* LaAg2Sn2 in I4/mmm, no. 139: SOGGA11 formation enthalpy -0.57 eV atom⁻¹